non-crystalline In-Ga oxide of metal composition In:Ga = 2:1, interstitial H (charge -1) by DFT (r2SCAN) (remark: not checked against measurements; a learned potential made the glass; with the core hole its sign may differ; some sites aren't minima in HSE06; some sites include a lasting rearrangement of the glass; most sites probably have a lower form) => 1σ spread over 32 sites of the initial-state O 1s core-level shift, site-averaged over O atoms within 4 Å of the defect, relative to those atoms without the defect 0.10 eV